{"compound": "intermetallic Pt₂CoIn", "space_group": "P4/mmm", "method": "HSE", "compression modulus [GPa]": 179}